Compound	Case	Functional	Remark	Result
amorphous mixed oxide of indium, gallium and zinc in the atomic proportions 3:1:2	hydroxyl's O at an O vacancy holding two H (charge +2)	LAK on r2SCAN geometries	such values missed their lab check; a learned potential made the glass; some sites include a lasting rearrangement of the glass	5-site mean of the magnitude of C_Q = eQV_zz/h for O-17 5.30 MHz; 5-site minimum of the magnitude of C_Q = eQV_zz/h for O-17 3.50 MHz; ¹⁷O NMR quadrupolar coupling magnitude abs(C_Q), highest of 5 sites 6.90 MHz; site-to-site variation in the absolute ¹⁷O quadrupole coupling constant C_Q (1σ, 5 sites) 1.33 MHz
reaction Sc(Me-amd)Cp2(g) + 3 Al(CH3CH(CH2)CH3)3(g) → Al3Sc(s) + 2 CpH(g) + 3 CH3CH(CH3)CH3(g) + 6 CH3C(CH2)CH3(g) + CH3CHNCH3(g) + HCN(g) + H2(g)	Me-amd: N,N'-dimethylacetamidinate	optB88-vdW//rev-vdW-DF2	this method missed its lab check, putting depositions too far uphill	ΔE_elec of reaction 6.93 eV; free energy change of the reaction at 200 °C, 1 bar of each gas -1.02 eV; free energy change of the reaction at 300 °C, 1 bar of each gas -2.51 eV; free energy change of the reaction at 400 °C, 1 bar of each gas -3.99 eV